A neutral As-on-Ga antisite in RaGaAs (space group P3m1) (27-atom cell) was studied in GGA-PBEsol, where its theoretical HOMO-LUMO gap equals 0.176 eV. Within HSE, the point defect Si_Mg in wolframite-type magnesium molybdate (1/4 substitution) is found to have a theoretical HOMO-LUMO gap of 1.538 eV and a total spin moment ms of the cell of 2 Bohr magnetons. Within GGA-PBEsol, the point defect Al_Sn (site 1 of 2) in Ge3Sn2SiN8 (space group No. 6) (1/4 substitution) is found to have a theoretical HOMO-LUMO gap of 0.000 eV. Bi substituting for Ca in CaLa2Se4 (space group P2/m) (1 in 4) was studied in HSE, where its theoretical HOMO-LUMO gap equals 0.000 eV. Within DD-RSH-CAM, the point defect Au_Si (site 2 of 2) in silicon(IV) oxide (space group No. 19) (1/16 substitution) is found to have a theoretical HOMO-LUMO gap of 4.408 eV, a total spin moment ms of the cell of 1 Bohr magnetons and a largest local magnetic moment (spin contribution) of 0.734 Bohr magnetons. The point defect Bi_Cd in stannite Cu2CdSnTe4 (1/4 substitution) was studied in SG4, where its theoretical HOMO-LUMO gap equals 0.000 eV. Within GGA-PBEsol, a neutral P vacancy (site 2 of 2) in In5P3Sb2 (space group C2) (40-atom cell) is found to have a theoretical HOMO-LUMO gap of 0.000 eV. Within GGA-PBEsol, the neutral point defect V_F (site 2 of 3) in KFeAgF6 (space group No. 5) (27-atom host supercell) is found to have a theoretical HOMO-LUMO gap of 0.182 eV.